Simulation summary

crystal & symmetry & system & method & formation enthalpy [eV] \\
\hline
Co3NiP4 & Pm & neutral P vacancy (next to 4 Co and 2 Ni), 32-atom cell, from the pure elements & SevenNet-0 (machine-learned potential) & 1.64 \\